DFT results

Within DFT (r2SCAN), the neutral molybdenum vacancy in TaVMoC2 in #160 (35-atom cell) is found to have a density of states within about 0.4 eV of the Fermi energy of 0.506 states/eV per atom.